Simulation summary

Compound & Symmetry & Case & Functional & Remark & Result \\
\hline
ordered Ta$_{0.5}$Nb$_{1.5}$Ni & Fmm2 & - & r2SCAN & - & D(E) averaged from about 0.2 eV below to about 0.2 eV above E$_F$ 1.039 states/eV per atom \\
δ-AuSn & P6$_3$/mmc & - & r2SCAN & - & D(E) averaged from about 0.2 eV below to about 0.2 eV above E$_F$ 0.316 states/eV per atom; Fermi velocity averaged over the Fermi surface 12.05 10⁵ m/s \\
Ca$_2$Cu$_2$Ge$_2$C & C2/m & - & PBEsol & - & D(E) averaged from about 0.2 eV below to about 0.2 eV above E$_F$ 0.454 states/eV per atom; polycrystalline shear modulus in the Voigt-Reuss-Hill approximation 41.21 GPa; Hill-averaged Young's modulus 104.7 GPa; Poisson's ratio from the Hill-averaged bulk and shear moduli 0.270; longitudinal wave velocity of the polycrystalline aggregate 5.079 km/s; v$_t$ (polycrystal) 2.852 km/s \\
Ta$_3$VC$_2$Si$_2$ & Pm & - & r2SCAN & doubtful: the average over energy may be far from the value at the Fermi level itself, and can even change the other way & D(E) averaged from about 0.2 eV below to about 0.2 eV above E$_F$ 0.472 states/eV per atom \\
Mo$_2$Si & I4/mcm & lattice parameters set to Ta$_2$Si values & r²SCAN+SOC & - & D(E) averaged from about 0.2 eV below to about 0.2 eV above E$_F$ 0.820 states/eV per atom \\
Co$_5$Pt & Cmmm & - & r2SCAN & - & D(E) averaged from about 0.2 eV below to about 0.2 eV above E$_F$ 0.702 states/eV per atom; electron spin polarization in an energy window around E$_F$ -65.64 %; largest local magnetic moment (spin contribution) 2.060 μ_B \\
BaGa & Cmcm & - & LDA & doubtful: it relaxed to a cell whose proportions differ from the given one's by over 8% & D(E) averaged from about 0.2 eV below to about 0.2 eV above E$_F$ 1.249 states/eV per atom; Fermi velocity averaged over the Fermi surface 2.752 10⁵ m/s \\
Ti2PdAu & Fm-3m & on the lattice of Sc2PdAu & PBEsol & - & D(E) averaged from about 0.2 eV below to about 0.2 eV above E$_F$ 1.713 states/eV per atom; Fermi velocity averaged over the Fermi surface 2.405 10⁵ m/s; electron spin polarization in an energy window around E$_F$ 29.46 %; largest local magnetic moment (spin contribution) 0.541 μ_B \\
NiAu$_2$Zn$_3$ & P4/mmm & - & r2SCAN & - & D(E) averaged from about 0.2 eV below to about 0.2 eV above E$_F$ 0.326 states/eV per atom \\
TaPd$_2$ & Immm & +3.6% (001) biaxial strain & HSE06 & doubtful: the average over energy may be far from the value at the Fermi level itself, and can even change the other way & D(E) averaged from about 0.2 eV below to about 0.2 eV above E$_F$ 0.460 states/eV per atom \\
MnFe$_2$Ni & R$\bar{3}$m & - & LDA (VWN) & doubtful & D(E) averaged from about 0.2 eV below to about 0.2 eV above E$_F$ 1.427 states/eV per atom; Fermi velocity averaged over the Fermi surface 2.461 10⁵ m/s; electron spin polarization in an energy window around E$_F$ -11.81 %; largest local magnetic moment (spin contribution) 2.255 μ_B \\
Y2PtAl & Amm2 & - & HSE06 & - & D(E) averaged from about 0.2 eV below to about 0.2 eV above E$_F$ 0.777 states/eV per atom; Fermi velocity averaged over the Fermi surface 2.929 10⁵ m/s \\